First-principles data

Formula; Symmetry; Functional; Result
Nb₃N; P6̄m2; r2SCAN meta-GGA; net magnetization 0.00 μB per atom
Sn₂SbO₆; C2; r2SCAN+rVV10; atomic volume 12.3 Å³ per atom
MnAlF₇; Pmmn; r2SCAN+U; atomic volume 15.2 Å³ per atom
Ag₅PO₄; Pmn2₁; r2SCAN meta-GGA; "density 7.61 g/cm^3; decomposition energy (negative if stable) -5 meV per atom; E_coh 3.90 eV atom⁻¹; total density of states (TDOS) at EF 0.06 per eV per atom"